Simulation summary

Formula, Space group, Functional, Result
Co2B, Fddd, GGA-PBEsol, ωp for majority-spin electrons 2.9 eV; majority-spin density of states at the Fermi level 0.25 per eV per atom; e–ph coupling parameter λ_maj of majority-spin electrons 0.26; λtr (majority spin) 0.26; minority-spin plasma energy 1.4 eV; minority-spin density of states at the Fermi level 0.59 per eV per atom
Hf2AlN MAX phase, P63/mmc, PBEsol + SOC, plasma frequency 4.1 eV; RMS Fermi speed 0.54 ×10⁶ m/s; ω_log 23 meV; λ-weighted rms phonon frequency √⟨ω²⟩ 32 meV; Eliashberg function moment 2∫ω α²F(ω) dω 320 meV²; energy below which phonons contribute 50% of the EPC constant λ 21 meV
Sc₂AsTe, R3̄m, PBEsol + SOC, Drude plasma frequency in the a direction 4.3 eV; c-axis plasma frequency 2.7 eV
NiLaC₂, Amm2, r²SCAN, Drude plasma frequency in the a direction 3.8 eV; plasma frequency along the b axis 3.0 eV; c-axis plasma frequency 2.6 eV
Al₃NiY, Pnma, r²SCAN, Drude plasma frequency in the a direction 2.9 eV; plasma frequency along the b axis 5.1 eV; c-axis plasma frequency 2.4 eV
Zr₄BN₃, Pm3̄m, r²SCAN, plasma frequency 5.4 eV; RMS Fermi speed 0.69 ×10⁶ m/s; ω_log 31 meV; λ-weighted rms phonon frequency √⟨ω²⟩ 42 meV; Eliashberg function moment 2∫ω α²F(ω) dω 1100 meV²; energy below which phonons contribute 50% of the EPC constant λ 28 meV
ordered Zr₀.₂₅Ti₀.₇₅N, Cmmm, r²SCAN, Drude plasma frequency in the a direction 7.3 eV; plasma frequency along the b axis 7.2 eV; c-axis plasma frequency 7.1 eV
InPd₅Se, P4/mmm, r²SCAN, plasma frequency 3.4 eV; RMS Fermi speed 0.38 ×10⁶ m/s; Fermi-level density of states g(EF) summed over spin 0.52 per eV per atom; dimensionless electron–phonon coupling (EPC) strength λ 0.35; transport e-ph coupling strength (λtr) 0.35; phonon energy at 50% of the integrated transport EPC strength λtr 13 meV
MgIn7, Fm-3m, r²SCAN, plasma frequency 8.4 eV; RMS Fermi speed 1.34 ×10⁶ m/s; Fermi-level density of states g(EF) summed over spin 0.38 per eV per atom; dimensionless electron–phonon coupling (EPC) strength λ 0.85; transport e-ph coupling strength (λtr) 0.76; phonon energy at 50% of the integrated transport EPC strength λtr 6.1 meV
IrCa₆Sr₂, Fm3̄m, r²SCAN, plasma frequency 2.5 eV; RMS Fermi speed 0.34 ×10⁶ m/s; Fermi-level density of states g(EF) summed over spin 0.86 per eV per atom; dimensionless electron–phonon coupling (EPC) strength λ 0.15; transport e-ph coupling strength (λtr) 0.14; phonon energy at 50% of the integrated transport EPC strength λtr 8.6 meV
Rh₂Sb, Pnma, r²SCAN, plasma frequency 2.5 eV; RMS Fermi speed 0.26 ×10⁶ m/s; Fermi-level density of states g(EF) summed over spin 0.57 per eV per atom; dimensionless electron–phonon coupling (EPC) strength λ 0.35; transport e-ph coupling strength (λtr) 0.35; phonon energy at 50% of the integrated transport EPC strength λtr 14 meV
NiBa₂Si₃, P6̄2m, r²SCAN, Drude plasma frequency in the a direction 1.4 eV; c-axis plasma frequency 4.3 eV
Ga₄Pt₂Ba, Immm, PBEsol + SOC, plasma frequency 4.8 eV; RMS Fermi speed 0.68 ×10⁶ m/s; Fermi-level density of states g(EF) summed over spin 0.35 per eV per atom; dimensionless electron–phonon coupling (EPC) strength λ 0.36; transport e-ph coupling strength (λtr) 0.36; phonon energy at 50% of the integrated transport EPC strength λtr 12 meV
InBa, Cmcm, r²SCAN, plasma frequency 2.0 eV; RMS Fermi speed 0.45 ×10⁶ m/s; Fermi-level density of states g(EF) summed over spin 0.27 per eV per atom; dimensionless electron–phonon coupling (EPC) strength λ 0.27; transport e-ph coupling strength (λtr) 0.26; phonon energy at 50% of the integrated transport EPC strength λtr 8.5 meV
Rh₃UB, Pm3̄m, GGA-PBEsol, ωp for majority-spin electrons 2.4 eV; majority-spin density of states at the Fermi level 1.03 per eV per atom; e–ph coupling parameter λ_maj of majority-spin electrons 0.53; λtr (majority spin) 0.54; minority-spin plasma energy 1.5 eV; minority-spin density of states at the Fermi level 0.034 per eV per atom
Pd2PtAg, Cmmm, PBEsol + SOC, plasma frequency 5.7 eV; RMS Fermi speed 0.43 ×10⁶ m/s; Fermi-level density of states g(EF) summed over spin 1.00 per eV per atom; dimensionless electron–phonon coupling (EPC) strength λ 0.25; transport e-ph coupling strength (λtr) 0.27; phonon energy at 50% of the integrated transport EPC strength λtr 14 meV
In₃AuIr₂Y₃, P6̄2m, PBEsol + SOC, plasma frequency 3.4 eV; RMS Fermi speed 0.35 ×10⁶ m/s; ω_log 11 meV; λ-weighted rms phonon frequency √⟨ω²⟩ 13 meV; Eliashberg function moment 2∫ω α²F(ω) dω 92 meV²; energy below which phonons contribute 50% of the EPC constant λ 12 meV
Pt₃Pa, P6₃/mmc, r²SCAN, plasma frequency 3.4 eV; RMS Fermi speed 0.42 ×10⁶ m/s; Fermi-level density of states g(EF) summed over spin 0.45 per eV per atom; dimensionless electron–phonon coupling (EPC) strength λ 0.29; transport e-ph coupling strength (λtr) 0.28; phonon energy at 50% of the integrated transport EPC strength λtr 9.4 meV
Pd₅TiGe, P4/mmm, r²SCAN, Drude plasma frequency in the a direction 2.7 eV; c-axis plasma frequency 2.6 eV
orthorhombic Ni₂BaP₄, -, r²SCAN, Drude plasma frequency in the a direction 3.1 eV; plasma frequency along the b axis 4.1 eV; c-axis plasma frequency 3.2 eV
Y2MgCu2, P4/mbm, r²SCAN, plasma frequency 4.1 eV; RMS Fermi speed 0.35 ×10⁶ m/s; Fermi-level density of states g(EF) summed over spin 1.12 per eV per atom; dimensionless electron–phonon coupling (EPC) strength λ 0.72; transport e-ph coupling strength (λtr) 0.67; phonon energy at 50% of the integrated transport EPC strength λtr 12 meV
HfCuGe2, P4/nmm, PBEsol + SOC, plasma frequency 4.7 eV; RMS Fermi speed 0.57 ×10⁶ m/s; Fermi-level density of states g(EF) summed over spin 0.41 per eV per atom; dimensionless electron–phonon coupling (EPC) strength λ 0.42; transport e-ph coupling strength (λtr) 0.42; phonon energy at 50% of the integrated transport EPC strength λtr 17 meV
YB, R3̄m, r²SCAN, plasma frequency 4.2 eV; RMS Fermi speed 0.35 ×10⁶ m/s; Fermi-level density of states g(EF) summed over spin 0.95 per eV per atom; dimensionless electron–phonon coupling (EPC) strength λ 0.65; transport e-ph coupling strength (λtr) 0.76; phonon energy at 50% of the integrated transport EPC strength λtr 19 meV
Ni₄Fe, I4/m, GGA-PBEsol, ωp for majority-spin electrons 5.0 eV; majority-spin density of states at the Fermi level 0.17 per eV per atom; e–ph coupling parameter λ_maj of majority-spin electrons 0.06; λtr (majority spin) 0.058; minority-spin plasma energy 2.6 eV; minority-spin density of states at the Fermi level 1.60 per eV per atom
Sn₂Sr₂AsP, P4mm, r²SCAN, plasma frequency 4.0 eV; RMS Fermi speed 0.80 ×10⁶ m/s; ω_log 8.1 meV; λ-weighted rms phonon frequency √⟨ω²⟩ 11 meV; Eliashberg function moment 2∫ω α²F(ω) dω 73 meV²; energy below which phonons contribute 50% of the EPC constant λ 7.4 meV
ZnBaGe, P6₃/mmc, r²SCAN, plasma frequency 1.9 eV; RMS Fermi speed 0.47 ×10⁶ m/s; ω_log 11 meV; λ-weighted rms phonon frequency √⟨ω²⟩ 14 meV; Eliashberg function moment 2∫ω α²F(ω) dω 35 meV²; energy below which phonons contribute 50% of the EPC constant λ 11 meV
ZrOs, Pm-3m, PBEsol + SOC, plasma frequency 4.9 eV; RMS Fermi speed 0.86 ×10⁶ m/s; ω_log 20 meV; λ-weighted rms phonon frequency √⟨ω²⟩ 22 meV; Eliashberg function moment 2∫ω α²F(ω) dω 59 meV²; energy below which phonons contribute 50% of the EPC constant λ 20 meV
BaSn5, P6/mmm, PBEsol + SOC, Drude plasma frequency in the a direction 7.1 eV; c-axis plasma frequency 3.2 eV
Ti2GeSi3, C2221, r²SCAN, plasma frequency 5.2 eV; RMS Fermi speed 0.63 ×10⁶ m/s; Fermi-level density of states g(EF) summed over spin 0.37 per eV per atom; dimensionless electron–phonon coupling (EPC) strength λ 0.33; transport e-ph coupling strength (λtr) 0.34; phonon energy at 50% of the integrated transport EPC strength λtr 29 meV
AlCo₂Si₂, P3̄m1, r²SCAN, Drude plasma frequency in the a direction 4.8 eV; c-axis plasma frequency 3.8 eV
A15 Mo3Os, Pm-3n, r²SCAN, plasma frequency 5.2 eV; RMS Fermi speed 0.42 ×10⁶ m/s; Fermi-level density of states g(EF) summed over spin 0.88 per eV per atom; dimensionless electron–phonon coupling (EPC) strength λ 1.49; transport e-ph coupling strength (λtr) 1.52; phonon energy at 50% of the integrated transport EPC strength λtr 13 meV
Au₅Sr, P6/mmm, PBEsol + SOC, Drude plasma frequency in the a direction 4.2 eV; c-axis plasma frequency 6.7 eV